{"compound": "BaGeO3", "space_group": "Amm2", "method": "DFT-PBEsol", "D_calc [g cm⁻³]": 6.149, "average nearest-neighbor distance ⟨dNN⟩ [Å]": 1.964, "lattice constant a [Å]": 3.435, "unit-cell parameter b [Å]": 6.279, "average nearest-neighbor distance at the 4-coordinate Ge site [Å]": 1.811, "experiment": "BaGeO3 (hexagonal): density = 4.73 g/cm³"}
{"compound": "NbZrO4", "space_group": "P4/mmm", "method": "PW91", "DOS near EF (about ±0.2 eV) [states/eV per atom]": 0.726}
{"compound": "BiSbS3", "space_group": "Cm", "method": "DFT (LDA)", "remark": "doubtful: it includes the strain energy of another functional's geometry", "E_form [eV atom⁻¹]": -0.37}
{"compound": "Cd2SeSO8", "space_group": "Amm2", "method": "DFT-PBE", "electron band mass [m_e]": 0.40}
{"compound": "AlScCu2O4", "space_group": "P-3m1", "method": "DFT-PBEsol", "εs": 11.4}
{"compound": "CdAuSi", "space_group": "Fmmm", "method": "AM05", "DOS near EF (about ±0.2 eV) [states/eV per atom]": 0.368}
{"compound": "W6Co6B", "space_group": "Fd-3m", "method": "DFT-PBE", "volume per atom [Å³/atom]": 12.5}
{"compound": "InSc3BN5", "space_group": "R3m", "method": "DFT-PBE", "volume per atom [Å³/atom]": 10.6}